{"formula": "InGaZnO4 in the amorphous state", "case": "O atom (bonded to 1 In, 1 Ga and 2 Zn; 3.93 Å from the defect) at an O vacancy (charge 0; the missing O was bonded to 1 In and 2 Ga; nearest metals Ga at 1.9 Å, In at 2.2 Å, Ga at 3.0 Å, In at 3.0 Å and Zn at 3.5 Å)", "xc": "LAK on r²SCAN geometries", "remark": "such values missed their lab check; a learned potential made the glass; includes a lasting rearrangement of the glass", "C_Q (e²qQ/h) of ¹⁷O [MHz]": -2.08}